Simulation summary

PdTa$_{2}$S$_{5}$Se, two-dimensional (2D) nanosheet, +1% uniaxial strain along the shortest lattice vector by GGA-PBEsol → density of states N(E) averaged over approximately E$_{F}$ ± 0.2 eV 0.154 states/eV per atom, strain energy E$_{s}$ 1.068 meV/atom, σ$_{2D}$ (uniaxial, tensile positive) 1.051 N/m
FeNi$_{2}$O$_{3}$ in #164, ε$_{biax}$ = +1.6% in the (10$\bar{1}$0) plane by vdW-DF-C09 (remark: not the ground state) → density of states N(E) averaged over approximately E$_{F}$ ± 0.2 eV 1.004 states/eV per atom, spin polarization P close to the Fermi level -35.68 %, maximum spin magnetic moment on a single atom 3.531 Bohr magnetons, strain energy E$_{s}$ 2.153 meV/atom, mean in-plane normal stress in the tension-positive convention 2.618 GPa
Sr$_{2}$TiBiO$_{6}$ in #123 by GGA-PBEsol → density of states N(E) averaged over approximately E$_{F}$ ± 0.2 eV 0.093 states/eV per atom
PbSi$_{2}$C$_{2}$Sn in #156, in the GeSi$_{2}$C$_{2}$Sn lattice by GGA-PBEsol → density of states N(E) averaged over approximately E$_{F}$ ± 0.2 eV 0.266 states/eV per atom